Q: What does DFT (r2SCAN) give for Al4Co5Fe (P4/mmm)?
A: The imaginary dielectric function ε2 (interband only) at 3 eV is 13 and the imaginary dielectric function ε2 (interband only) at 5 eV is 8.6.

Task: estimate the DFT (r2SCAN) result for Y2NiIr4Si3 (P-4m2).
Answer: ρ × λ (worst axis) 112 ×10⁻¹⁶ Ω m²

Task: estimate the r2SCAN+rVV10 result for MgLa3Ba3Te8 (R-3m).
Answer: dNN(Mg–Te) 3.10 angstrom, dNN(La–Te) 3.23 angstrom and dNN(Ba–Te) 3.43 angstrom

Task: estimate the r2SCAN+rVV10 result for BiCu3 (P-3m1).
Answer: number of electrons in occupied 3d states per Cu atom 9.8, copper 3d band centre (filled states only, Fermi level at zero) -3.11 eV, number of electrons in occupied 6s states per Bi atom 1.9, bismuth 6s band centre (filled states only, Fermi level at zero) -10.90 eV, number of electrons in occupied 6p states per Bi atom 3.4 and bismuth 6p band centre (filled states only, Fermi level at zero) -2.95 eV